First-principles data

a-Hf$_{0.65}$Ba$_{0.35}$O$_{0.99}$N$_{0.44}$ | r2SCAN+rVV10 (remark: a learned potential made the glass) | average Born dynamical charge of barium: 2.79 e | average Born dynamical charge of hafnium: 4.29 e | average Born dynamical charge of nitrogen: -2.96 e | average Born dynamical charge of oxygen: -2.47 e